DFT results

Crystal & Symmetry & Case & Functional & Result \\
\hline
CaSnO3 & R-3 & (10-11) surface, 13.6 Å film & HSE06 & ⟨d$_{NN}$⟩ 2.068 angstrom; vertical distance between the film's topmost and bottommost nuclei 13.05 angstrom; separation of the closest pair of atoms 1.922 angstrom \\
ZnPd$_6$W & P4/mmm & neutral Pd vacancy (V$_{Pd}$) (next to 8 Pd, 2 W and 2 Zn), 32-atom cell, from the pure elements & r2SCAN & defect formation enthalpy ΔH$_f$ 1.92 eV \\
La2PdZn & P21/m & neutral La vacancy (next to 3 Pd and 4 Zn), 32-atom cell & r2SCAN & density of states within about 0.4 eV of the Fermi energy 0.897 states/eV per atom \\
La4Zn3Si5 & P-6m2 & Cu substituting for Zn (site 1 of 2), 1 in 9 & HSE06 & density of states within about 0.4 eV of the Fermi energy 0.380 states/eV per atom \\